Q: What does optB88-vdW//rev-vdW-DF2 give for surface decomposition of SiBr2* to SiBr* + Br* on the Si termination of tetragonal-phase WSi2(112) (remark: not checked against measurements)?
A: The ΔE_rxn (species adsorbed separately) is -0.29 eV.

Task: estimate the r²SCAN+rVV10 result for the reaction Mo(NtBu)2(NMe2)2 → Mo(NtBu)(NMe2)2* + NtBu* (Mo(NtBu)2(NMe2)2 = bis(tert-butylimido)bis(dimethylamido)molybdenum) at a full inhibitor layer of aniline (bound by aniline → C6H6N* + ½ H2; 2.0 per nm²) on bare W(110) (1.48 nm² cell) (remark: not checked against measurements).
Answer: reaction energy from the separated reactants to the adsorbed products -1.29 eV

Task: estimate the HSE06-D3(BJ)//r²SCAN+rVV10 result for the reaction Si-H* + Ru(dmpd)2 → Si-Ru(dmpd)* + Hdmpd (with further changes of bonds; Ru(dmpd)2 = bis(2,4-dimethylpentadienyl)ruthenium) on H-terminated Si(100)-(2×1), one H per surface dimer atom (1.18 nm² cell) (remark: not checked against measurements; other bonds change too).
Answer: reaction energy between isolated reactants and isolated products -0.25 eV and ΔE_des (gaseous product) 0.56 eV

Q: What does rev-vdW-DF2 give for the surface step CH3NC(CH3)NCH* + O* → CH3NC(CH3)NC* + OH* on the (0001) face of ruthenium (remark: not checked against measurements)?
A: The ΔE_rxn (species adsorbed separately) is 0.61 eV.